Calculated properties

Crystal	Symmetry	Theory	Energy relative to the P3m1 structure [meV/atom]
2H-SiC	-	Tersoff (force field)	-0.01
tetragonal ordered CdSe0.5Te0.5	P-4m2	RPBE+D3+SOC	-3.43
tetragonal ordered PbS0.5Te0.5	P4/mmm	SCAN	16.44